Computed values

HSE06+D3(BJ) predicts that ordered Si0.75Ge0.25S2 (No. 121) has a calculated smallest direct gap of 2.637 eV.
PET-OMat-S (machine-learned potential) gives Sr2Pt6Si (C2/m) a shear modulus (Hill average) of 41.32 GPa, a Young's modulus (Hill average) of 111.8 GPa, a Poisson's ratio (Hill average) of 0.353, a longitudinal speed of sound in a polycrystal of 3.695 km/s, a transverse speed of sound in a polycrystal of 1.761 km/s and an elastic Debye temperature of 220.9 K.
HSE06 hybrid DFT predicts that LiRuC2O6 (No. 148) has an energy of formation of -1.47 eV per atom.
r²SCAN+SOC predicts that Sc5Ag4Sn (P4/mmm) (on the lattice of Sc5Ag4Al) has a calculated band gap of 0.00 eV.
PET-OMat-S (machine-learned potential) gives Pb3ZnS4 (No. 215) (remark: without LO-TO splitting) a top optical phonon of 257 cm⁻¹.
r²SCAN+D3(BJ) predicts that C4O6 (No. 14) (remark: doubtful: it includes the strain energy of another functional's geometry) has an energy of formation of -0.75 eV per atom.
r²SCAN+SOC gives NaK3ZrSe2S2 (No. 35) an energy of formation of -1.41 eV per atom.
DFT (PBEsol) predicts that RuIr (No. 164) (-3% biaxial strain in the (0001) plane, other dimensions held) has a mean Fermi velocity of 5.560 10⁵ m/s, an energy relative to the unstrained cell of 75.50 meV/atom and a mean in-plane stress, positive in tension of -31.77 GPa.
r2SCAN meta-GGA predicts that NbVIr10 (No. 12) (on the lattice of ZrNbIr10) has an elastic Debye temperature of 420.1 K.
HSE06 hybrid DFT predicts that Ti3Te (No. 223) has a lowest optical phonon at the zone centre (negative if imaginary) of 101.6 cm⁻¹.
rSCAN predicts that zirconium digermanide (ZrGe2) (No. 129) has an energy of formation of -0.39 eV per atom.
DFT (PBEsol) gives monoclinic aluminum niobate (-1.6% uniaxial strain along [010]) (remark: doubtful) a mean electron mass of 1.32 electron masses.